Simulation summary

Calculations on gaseous SbF2Br (name: bromodifluoroantimony) with binary-encounter-Bethe (BEB) theory on Hartree-Fock orbitals with an ωB97M-V threshold (remark: not checked against measurements) yield a total ionisation cross section σ_ion for 12 eV electrons of 0.125 Å², a total ionisation cross section σ_ion for 15 eV electrons of 1.11 Å², a total ionisation cross section σ_ion for 20 eV electrons of 2.90 Å², a total ionisation cross section σ_ion for 30 eV electrons of 5.74 Å², a total ionisation cross section σ_ion for 50 eV electrons of 8.16 Å² and a total ionisation cross section σ_ion for 70 eV electrons of 8.78 Å².
Calculations on gaseous GeF3(NH2) (name: aminotrifluorogermane) with binary-encounter-Bethe (BEB) theory on Hartree-Fock orbitals with an ωB97M-V threshold (remark: not checked against measurements) yield a total ionisation cross section σ_ion for 12 eV electrons of 0.0189 Å², a total ionisation cross section σ_ion for 15 eV electrons of 0.249 Å², a total ionisation cross section σ_ion for 20 eV electrons of 0.950 Å², a total ionisation cross section σ_ion for 30 eV electrons of 3.26 Å², a total ionisation cross section σ_ion for 50 eV electrons of 5.79 Å² and a total ionisation cross section σ_ion for 70 eV electrons of 6.84 Å².
Calculations on gaseous GeH2Me2 (name: dimethylgermane) with binary-encounter-Bethe (BEB) theory on Hartree-Fock orbitals with an ωB97M-V threshold (remark: not checked against measurements) yield a total ionisation cross section σ_ion for 12 eV electrons of 0.189 Å², a total ionisation cross section σ_ion for 15 eV electrons of 1.25 Å², a total ionisation cross section σ_ion for 20 eV electrons of 3.73 Å², a total ionisation cross section σ_ion for 30 eV electrons of 7.17 Å², a total ionisation cross section σ_ion for 50 eV electrons of 9.72 Å² and a total ionisation cross section σ_ion for 70 eV electrons of 10.1 Å².
With binary-encounter-Bethe (BEB) theory on Hartree-Fock orbitals with an ωB97M-V threshold, we obtain for gaseous MgHCl (name: chlorohydridomagnesium) (remark: not checked against measurements) a total ionisation cross section σ_ion for 12 eV electrons of 0.182 Å², a total ionisation cross section σ_ion for 15 eV electrons of 1.46 Å², a total ionisation cross section σ_ion for 20 eV electrons of 3.33 Å², a total ionisation cross section σ_ion for 30 eV electrons of 5.33 Å², a total ionisation cross section σ_ion for 50 eV electrons of 6.54 Å² and a total ionisation cross section σ_ion for 70 eV electrons of 6.52 Å².
With binary-encounter-Bethe (BEB) theory on Hartree-Fock orbitals with an ωB97M-V threshold, we obtain for gaseous SiO(OH) (name: hydroxooxosilicon) (remark: not checked against measurements) a total ionisation cross section σ_ion for 12 eV electrons of 0.110 Å², a total ionisation cross section σ_ion for 15 eV electrons of 0.575 Å², a total ionisation cross section σ_ion for 20 eV electrons of 1.70 Å², a total ionisation cross section σ_ion for 30 eV electrons of 3.53 Å², a total ionisation cross section σ_ion for 50 eV electrons of 5.20 Å² and a total ionisation cross section σ_ion for 70 eV electrons of 5.71 Å².
Calculations on gaseous ZnCl(OH) (name: chloro(hydroxo)zinc) with binary-encounter-Bethe (BEB) theory on Hartree-Fock orbitals with an ωB97M-V threshold (remark: not checked against measurements) yield a total ionisation cross section σ_ion for 12 eV electrons of 0.132 Å², a total ionisation cross section σ_ion for 15 eV electrons of 0.982 Å², a total ionisation cross section σ_ion for 20 eV electrons of 2.61 Å², a total ionisation cross section σ_ion for 30 eV electrons of 4.87 Å², a total ionisation cross section σ_ion for 50 eV electrons of 6.95 Å² and a total ionisation cross section σ_ion for 70 eV electrons of 7.55 Å².
Calculations on gaseous CFCl2Br (name: bromodichlorofluoromethane) with binary-encounter-Bethe (BEB) theory on Hartree-Fock orbitals with an ωB97M-V threshold (remark: not checked against measurements) yield a total ionisation cross section σ_ion for 12 eV electrons of 0.123 Å², a total ionisation cross section σ_ion for 15 eV electrons of 1.28 Å², a total ionisation cross section σ_ion for 20 eV electrons of 3.83 Å², a total ionisation cross section σ_ion for 30 eV electrons of 7.60 Å², a total ionisation cross section σ_ion for 50 eV electrons of 10.9 Å² and a total ionisation cross section σ_ion for 70 eV electrons of 11.7 Å².
With binary-encounter-Bethe (BEB) theory on Hartree-Fock orbitals with an ωB97M-V threshold, we obtain for gaseous TiCl3(OtBu) (name: (tert-butoxo)trichlorotitanium) (remark: not checked against measurements; Hartree-Fock's electronic state may differ from DFT's) a total ionisation cross section σ_ion for 12 eV electrons of 0.356 Å², a total ionisation cross section σ_ion for 15 eV electrons of 2.10 Å², a total ionisation cross section σ_ion for 20 eV electrons of 7.42 Å², a total ionisation cross section σ_ion for 30 eV electrons of 15.1 Å², a total ionisation cross section σ_ion for 50 eV electrons of 21.7 Å² and a total ionisation cross section σ_ion for 70 eV electrons of 23.3 Å².
With binary-encounter-Bethe (BEB) theory on Hartree-Fock orbitals with an ωB97M-V threshold, we obtain for gaseous CH2FCl (name: chlorofluoromethane) (remark: not checked against measurements) a total ionisation cross section σ_ion for 12 eV electrons of 0.0281 Å², a total ionisation cross section σ_ion for 15 eV electrons of 0.521 Å², a total ionisation cross section σ_ion for 20 eV electrons of 1.67 Å², a total ionisation cross section σ_ion for 30 eV electrons of 3.68 Å², a total ionisation cross section σ_ion for 50 eV electrons of 5.62 Å² and a total ionisation cross section σ_ion for 70 eV electrons of 6.20 Å².
With binary-encounter-Bethe (BEB) theory on Hartree-Fock orbitals with an ωB97M-V threshold, we obtain for gaseous PbF3 (name: lead trifluoride) (remark: not checked against measurements; too low, as an outer core shell is left out) a total ionisation cross section σ_ion for 12 eV electrons of 0.00529 Å², a total ionisation cross section σ_ion for 15 eV electrons of 0.117 Å², a total ionisation cross section σ_ion for 20 eV electrons of 0.823 Å², a total ionisation cross section σ_ion for 30 eV electrons of 2.70 Å², a total ionisation cross section σ_ion for 50 eV electrons of 4.66 Å² and a total ionisation cross section σ_ion for 70 eV electrons of 5.47 Å².
Calculations on gaseous AlMeBr2 (name: dibromo(methyl)aluminium) with binary-encounter-Bethe (BEB) theory on Hartree-Fock orbitals with an ωB97M-V threshold (remark: not checked against measurements) yield a total ionisation cross section σ_ion for 12 eV electrons of 0.345 Å², a total ionisation cross section σ_ion for 15 eV electrons of 2.30 Å², a total ionisation cross section σ_ion for 20 eV electrons of 5.89 Å², a total ionisation cross section σ_ion for 30 eV electrons of 10.2 Å², a total ionisation cross section σ_ion for 50 eV electrons of 13.1 Å² and a total ionisation cross section σ_ion for 70 eV electrons of 13.4 Å².
Calculations on gaseous AlCl2(OSiMe3) (name: dichloro(trimethylsiloxo)aluminium) with binary-encounter-Bethe (BEB) theory on Hartree-Fock orbitals with an ωB97M-V threshold (remark: not checked against measurements) yield a total ionisation cross section σ_ion for 12 eV electrons of 0.376 Å², a total ionisation cross section σ_ion for 15 eV electrons of 1.93 Å², a total ionisation cross section σ_ion for 20 eV electrons of 6.99 Å², a total ionisation cross section σ_ion for 30 eV electrons of 14.1 Å², a total ionisation cross section σ_ion for 50 eV electrons of 19.9 Å² and a total ionisation cross section σ_ion for 70 eV electrons of 21.1 Å².
Calculations on gaseous SiO(OH)2 (name: dihydroxooxosilicon) with binary-encounter-Bethe (BEB) theory on Hartree-Fock orbitals with an ωB97M-V threshold (remark: not checked against measurements) yield a total ionisation cross section σ_ion for 12 eV electrons of 0.148 Å², a total ionisation cross section σ_ion for 15 eV electrons of 0.634 Å², a total ionisation cross section σ_ion for 20 eV electrons of 1.88 Å², a total ionisation cross section σ_ion for 30 eV electrons of 4.18 Å², a total ionisation cross section σ_ion for 50 eV electrons of 6.42 Å² and a total ionisation cross section σ_ion for 70 eV electrons of 7.20 Å².
Calculations on gaseous Zn(SiCl3)Cl (name: chloro(trichlorosilyl)zinc) with binary-encounter-Bethe (BEB) theory on Hartree-Fock orbitals with an ωB97M-V threshold (remark: not checked against measurements) yield a total ionisation cross section σ_ion for 12 eV electrons of 0.201 Å², a total ionisation cross section σ_ion for 15 eV electrons of 1.82 Å², a total ionisation cross section σ_ion for 20 eV electrons of 5.95 Å², a total ionisation cross section σ_ion for 30 eV electrons of 11.5 Å², a total ionisation cross section σ_ion for 50 eV electrons of 16.0 Å² and a total ionisation cross section σ_ion for 70 eV electrons of 16.9 Å².
With binary-encounter-Bethe (BEB) theory on Hartree-Fock orbitals with an ωB97M-V threshold, we obtain for gaseous Si(CH2tBu)Cl3 (name: trichloro(neopentyl)silane) (remark: not checked against measurements) a total ionisation cross section σ_ion for 12 eV electrons of 0.152 Å², a total ionisation cross section σ_ion for 15 eV electrons of 1.88 Å², a total ionisation cross section σ_ion for 20 eV electrons of 7.39 Å², a total ionisation cross section σ_ion for 30 eV electrons of 15.6 Å², a total ionisation cross section σ_ion for 50 eV electrons of 22.5 Å² and a total ionisation cross section σ_ion for 70 eV electrons of 24.0 Å².
Calculations on gaseous NbCl5(OH2) (name: aquapentachloroniobium) with binary-encounter-Bethe (BEB) theory on Hartree-Fock orbitals with an ωB97M-V threshold (remark: not checked against measurements; Hartree-Fock's electronic state may differ from DFT's) yield a total ionisation cross section σ_ion for 12 eV electrons of 0.155 Å², a total ionisation cross section σ_ion for 15 eV electrons of 1.93 Å², a total ionisation cross section σ_ion for 20 eV electrons of 6.93 Å², a total ionisation cross section σ_ion for 30 eV electrons of 13.7 Å², a total ionisation cross section σ_ion for 50 eV electrons of 19.4 Å² and a total ionisation cross section σ_ion for 70 eV electrons of 20.6 Å².
With binary-encounter-Bethe (BEB) theory on Hartree-Fock orbitals with an ωB97M-V threshold, we obtain for gaseous TaOCl3 (name: trichlorooxotantalum) (remark: not checked against measurements; Hartree-Fock's electronic state may differ from DFT's) a total ionisation cross section σ_ion for 12 eV electrons of 0.00672 Å², a total ionisation cross section σ_ion for 15 eV electrons of 0.990 Å², a total ionisation cross section σ_ion for 20 eV electrons of 4.25 Å², a total ionisation cross section σ_ion for 30 eV electrons of 8.72 Å², a total ionisation cross section σ_ion for 50 eV electrons of 12.5 Å² and a total ionisation cross section σ_ion for 70 eV electrons of 13.4 Å².
Calculations on gaseous BrCl (name: bromine monochloride) with binary-encounter-Bethe (BEB) theory on Hartree-Fock orbitals with an ωB97M-V threshold (remark: not checked against measurements) yield a total ionisation cross section σ_ion for 12 eV electrons of 0.295 Å², a total ionisation cross section σ_ion for 15 eV electrons of 1.12 Å², a total ionisation cross section σ_ion for 20 eV electrons of 2.99 Å², a total ionisation cross section σ_ion for 30 eV electrons of 5.27 Å², a total ionisation cross section σ_ion for 50 eV electrons of 6.95 Å² and a total ionisation cross section σ_ion for 70 eV electrons of 7.16 Å².
Calculations on gaseous SeO2 (name: selenium dioxide) with binary-encounter-Bethe (BEB) theory on Hartree-Fock orbitals with an ωB97M-V threshold (remark: not checked against measurements) yield a total ionisation cross section σ_ion for 12 eV electrons of 0.0172 Å², a total ionisation cross section σ_ion for 15 eV electrons of 0.448 Å², a total ionisation cross section σ_ion for 20 eV electrons of 1.51 Å², a total ionisation cross section σ_ion for 30 eV electrons of 3.35 Å², a total ionisation cross section σ_ion for 50 eV electrons of 5.11 Å² and a total ionisation cross section σ_ion for 70 eV electrons of 5.70 Å².
With binary-encounter-Bethe (BEB) theory on Hartree-Fock orbitals with an ωB97M-V threshold, we obtain for gaseous CrOCl4 (name: tetrachlorooxochromium) (remark: not checked against measurements; its ionization threshold is unsure; Hartree-Fock's electronic state may differ from DFT's; spin-contaminated) a total ionisation cross section σ_ion for 12 eV electrons of 0.114 Å², a total ionisation cross section σ_ion for 15 eV electrons of 1.35 Å², a total ionisation cross section σ_ion for 20 eV electrons of 4.60 Å², a total ionisation cross section σ_ion for 30 eV electrons of 9.47 Å², a total ionisation cross section σ_ion for 50 eV electrons of 13.9 Å² and a total ionisation cross section σ_ion for 70 eV electrons of 15.1 Å².
Calculations on gaseous WF6(PMe3) (name: hexafluoro(trimethylphosphine)tungsten) with binary-encounter-Bethe (BEB) theory on Hartree-Fock orbitals with an ωB97M-V threshold (remark: not checked against measurements; Hartree-Fock's electronic state may differ from DFT's) yield a total ionisation cross section σ_ion for 12 eV electrons of 0.176 Å², a total ionisation cross section σ_ion for 15 eV electrons of 0.588 Å², a total ionisation cross section σ_ion for 20 eV electrons of 2.97 Å², a total ionisation cross section σ_ion for 30 eV electrons of 9.21 Å², a total ionisation cross section σ_ion for 50 eV electrons of 15.8 Å² and a total ionisation cross section σ_ion for 70 eV electrons of 18.2 Å².
With binary-encounter-Bethe (BEB) theory on Hartree-Fock orbitals with an ωB97M-V threshold, we obtain for gaseous WOBr4 (name: tetrabromooxotungsten) (remark: not checked against measurements; Hartree-Fock's electronic state may differ from DFT's) a total ionisation cross section σ_ion for 12 eV electrons of 0.458 Å², a total ionisation cross section σ_ion for 15 eV electrons of 2.94 Å², a total ionisation cross section σ_ion for 20 eV electrons of 7.88 Å², a total ionisation cross section σ_ion for 30 eV electrons of 14.1 Å², a total ionisation cross section σ_ion for 50 eV electrons of 18.8 Å² and a total ionisation cross section σ_ion for 70 eV electrons of 19.5 Å².
With binary-encounter-Bethe (BEB) theory on Hartree-Fock orbitals with an ωB97M-V threshold, we obtain for gaseous RhOCl (name: chlorooxorhodium) (remark: not checked against measurements; its ionization threshold is unsure; Hartree-Fock's electronic state may differ from DFT's) a total ionisation cross section σ_ion for 12 eV electrons of 0.356 Å², a total ionisation cross section σ_ion for 15 eV electrons of 1.34 Å², a total ionisation cross section σ_ion for 20 eV electrons of 3.33 Å², a total ionisation cross section σ_ion for 30 eV electrons of 6.10 Å², a total ionisation cross section σ_ion for 50 eV electrons of 8.50 Å² and a total ionisation cross section σ_ion for 70 eV electrons of 9.13 Å².
Calculations on gaseous Si2HCl5 (name: pentachlorodisilane) with binary-encounter-Bethe (BEB) theory on Hartree-Fock orbitals with an ωB97M-V threshold (remark: not checked against measurements) yield a total ionisation cross section σ_ion for 12 eV electrons of 0.224 Å², a total ionisation cross section σ_ion for 15 eV electrons of 1.75 Å², a total ionisation cross section σ_ion for 20 eV electrons of 6.65 Å², a total ionisation cross section σ_ion for 30 eV electrons of 13.6 Å², a total ionisation cross section σ_ion for 50 eV electrons of 19.1 Å² and a total ionisation cross section σ_ion for 70 eV electrons of 20.0 Å².